{"formula": "amorphous HfO2 with 6.7 OH per nm²", "case": "reaction Si2H6 → SiH2(SiH3)* + H*, 1.19 nm² cell, gas at 10 Pa", "xc": "transition-state theory on HSE06-D3(BJ)//r²SCAN+rVV10", "remark": "r2SCAN+rVV10 missed its lab check on sticking probabilities; a lower path may exist; one patch of a glass that a learned potential made; other bonds change too; the product can fall back, so it assumes a further step that takes 1 s; the saddle may be that of another motion; with estimated vibrations", "log10 of the site-normalized net reaction rate in s⁻¹ at 150 °C, with competing channels neglected": -10.7, "log10 of the site-normalized net reaction rate in s⁻¹ at 250 °C, with competing channels neglected": -11.3, "log10 of the site-normalized net reaction rate in s⁻¹ at 350 °C, with competing channels neglected": -11.6, "log10 of the site-normalized net reaction rate in s⁻¹ at 450 °C, with competing channels neglected": -11.9}
{"formula": "clean ruthenium (0001) surface", "case": "bis(cyclopentadienyl)dimethylhafnium adsorbed on a full inhibitor layer of 3-hexyne (bound by hexyne → C6H9* + ½ H2; 3.2 per nm²), less one molecule per cell,, 1.57 nm² cell", "xc": "transition-state theory on r²SCAN+rVV10", "remark": "not checked against measurements; with estimated vibrations", "log10 of the rate coefficient for molecular desorption in s⁻¹ at 150 °C": 11.9}